DFT results

Hf at the Σ13 (510)[001] symmetric tilt grain boundary in bcc Mo, substituting for Mo 2.2 Å from the boundary plane, one solute atom per 0.76 nm²
functional: r²SCAN
remark: this method missed its lab check
segregation energy relative to a substitutional site in bulk Mo (negative = favorable segregation): -0.12 eV

Bi at the coincidence interface of Mo(001) with TiN(001), substituting for Mo 1.8 Å from the interface plane, one solute atom per 0.79 nm², matched at 8:9 surface cells, rotated by 45°, TiN strained by -0.7% and -0.7%
functional: r²SCAN
remark: not checked against measurements; an idealized interface, with no sites tried inside the TiN
segregation energy relative to a substitutional site in bulk Mo (negative = favorable segregation): -2.11 eV

Mg solute at the CSL-matched Mo(110)‖Ti(0001) interface, substitutional solute, most open Mo site, 1.05 nm² of interface per solute atom, 15:14 commensurate surface cells, in-plane rotation 0.4°, titanium strained 1.4% and -0.6%
functional: r²SCAN
remark: not checked against measurements; an idealized interface, with no sites tried inside the Ti; the partner has distorted; a lower, rearranged form isn't counted
segregation energy relative to a substitutional site in bulk Mo (negative = favorable segregation): 0.05 eV